Crystal  System  Method  Remark  Result
LaAlO$_3$ (amorphous)  reaction Al-O + H2S → Al-SH + H-O of one molecule with one Al-O bond, at one 1.73 Å bond picked for a low transition state, with the attacked Al bonded to 4 O, and the leaving O to 2 Al and 1 La at angles of 114° and 138° to the bond  r2SCAN+rVV10  barely checked against measurements; a learned potential made the glass; other bonds change too; probably about 0.2 eV too low, to judge by coupled cluster on molecules; the search is unsure in glasses with a metal; the attacked bond doesn't fully break; includes a lasting rearrangement of the glass  transition-state energy relative to the gas-phase molecule and pristine glass 1.06 eV
amorphous Zn2SiO4  reaction Zn-O + H2 → Zn-H + H-O of one molecule with one Zn-O bond, lowest found in a search over such bonds  rev-vdW-DF2 on r2SCAN+rVV10 geometries  barely checked against measurements; a learned potential made the glass; probably about 0.2 eV too low, to judge by coupled cluster on molecules; the search is unsure in glasses with a metal; reducing the cations instead may be far more favourable; the attacked bond doesn't fully break; a higher saddle may lie on the way  transition-state energy relative to the gas-phase molecule and pristine glass 0.05 eV
amorphous SiOCN with 11 at.% H (Si$_{40}$O$_{40}$N$_{18}$C$_{10}$H$_{14}$ model)  reaction Si-O + HBr → Si-Br + H-O of one molecule with one Si-O bond, at one 1.64 Å bond picked as typical, with the attacked Si bonded to 2 O and 2 C, and the leaving O to 2 Si at an angle of 120° to the bond  PBE0-D3(BJ) on r2SCAN+rVV10 geometries  barely checked against measurements; the glass is a bond-switching model; probably about 0.2 eV too low, to judge by coupled cluster on molecules; a higher saddle may lie on the way  transition-state energy relative to the gas-phase molecule and pristine glass 1.91 eV; ΔE‡ relative to the molecule's lowest minimum beside the bond 1.16 eV
Si$_2$N$_2$O (amorphous)  reaction Si-O + CH3OH → Si-OCH3 + H-O of one molecule with one Si-O bond, at one 1.63 Å bond picked for a low transition state and for a low product, with the attacked Si bonded to 3 O and 1 N, and the leaving O to 2 Si at an angle of 120° to the bond  rev-vdW-DF2 on r2SCAN+rVV10 geometries  barely checked against measurements; a learned potential made the glass; probably about 0.2 eV too low, to judge by coupled cluster on molecules; the attacked bond doesn't fully break  transition-state energy relative to the gas-phase molecule and pristine glass 0.48 eV; ΔE‡ relative to the molecule's lowest minimum beside the bond 1.00 eV